Computed values

yttrium scandium niobium carbide (YScNb3C4) (Cm), +2.4% biaxial strain parallel to (001), zero out-of-plane strain
functional: DFT (PBEsol)
density of states within about 0.2 eV of the Fermi energy: 0.384 states/eV per atom
energy relative to the unstrained structure: 22.76 meV/atom
mean in-plane normal stress in the tension-positive convention: 10.80 GPa

Ag-Cu compound Ag5Cu3 (Amm2), +0.8% [010] uniaxial strain
functional: DFT (r2SCAN)
density of states within about 0.2 eV of the Fermi energy: 0.257 states/eV per atom
uniaxial stress σ (positive in tension): 0.681 GPa

PbSiP2 (P3m1), -4.5% biaxial strain parallel to (0001), zero out-of-plane strain
functional: LAK
density of states within about 0.2 eV of the Fermi energy: 0.145 states/eV per atom

Sr2Ag2PtO2Se2 (I4/mmm)
functional: DFT (PBEsol)
density of states within about 0.2 eV of the Fermi energy: 0.382 states/eV per atom
shear modulus (VRH average): 29.71 GPa
aggregate Young's modulus Y (VRH): 79.32 GPa
C11: 155.9 GPa
C12: 81.98 GPa
C13: 56.57 GPa

Co-Pt-Pd-Ni compound Co2Pt2PdNi (P4mm), (001) biaxial strain, ε = -1.5%
functional: AM05
density of states within about 0.2 eV of the Fermi energy: 1.069 states/eV per atom
spin polarisation near the Fermi level: -59.26 %
highest spin magnetic moment among all atomic sites: 1.851 Bohr magnetons

rock-salt GaTe
functional: GW (G0W0@PBE)
density of states within about 0.2 eV of the Fermi energy: 0.401 states/eV per atom
⟨vF⟩: 11.38 10⁵ m/s

Ti2Mo3 (C2/m)
functional: DFT (r2SCAN)
density of states within about 0.2 eV of the Fermi energy: 0.989 states/eV per atom

MgMn2HgSTe3 (Pm)
functional: DFT (r2SCAN)
remark: not the ground state
density of states within about 0.2 eV of the Fermi energy: 0.037 states/eV per atom
spin polarisation near the Fermi level: 77.82 %
highest spin magnetic moment among all atomic sites: 4.426 Bohr magnetons